Q: What does r2SCAN with HSE06 band edges give for a P_Si center in Cu2ZnSiTe2S2 in C2, no. 5?
A: The luminescence band width at room temperature for capture of a hole by the defect with charge 0 is 0.30 eV.

Q: What does r2SCAN with HSE06 band edges give for S on O's site in AgCuO2 in C2/m (in equilibrium with the phases into which the crystal would decompose)?
A: The midgap formation energy is 6.34 eV.